[r²SCAN] monoclinic Ir2Ca2P in No. 15: unscreened plasma energy of free electrons = 2.41 eV, least unscreened plasma energy over polarisations = 1.34 eV, lowest plasmon = 14.30 eV, sunlight absorbed by an opaque piece = 54 %, daylight through a 10 nm film = 38 %, width of hyperbolic range = 0.00 eV
[r²SCAN] monoclinic SnInCa in No. 14: unscreened plasma energy of free electrons = 1.77 eV, least unscreened plasma energy over polarisations = 1.14 eV, lowest plasmon = 11.99 eV, sunlight absorbed by an opaque piece = 42 %, daylight through a 10 nm film = 13 %, width of hyperbolic range = 0.00 eV
[r²SCAN] tetragonal Ag2RuSc2 in No. 139: unscreened plasma energy of free electrons = 4.01 eV, least unscreened plasma energy over polarisations = 3.38 eV, lowest plasmon = 10.69 eV, sunlight absorbed by an opaque piece = 44 %, daylight through a 10 nm film = 29 %, width of hyperbolic range = 0.00 eV
[r²SCAN] tetragonal Al4Ga3MgSr2 in No. 115: unscreened plasma energy of free electrons = 3.67 eV, least unscreened plasma energy over polarisations = 1.50 eV, lowest plasmon = 12.77 eV, sunlight absorbed by an opaque piece = 41 %, daylight through a 10 nm film = 15 %, width of hyperbolic range = 0.12 eV